First-principles data

Task: estimate the r2SCAN result for Bi_Si in Ni6SiSb (space group P4/mmm) (1 in every 4 substituted).
Answer: unit-cell parameter a 3.632 Å, cell parameter along the c axis 7.214 Å, average distance from the dopant site to its 12 nearest neighbors 2.620 Å and change in average atomic volume 3.561 %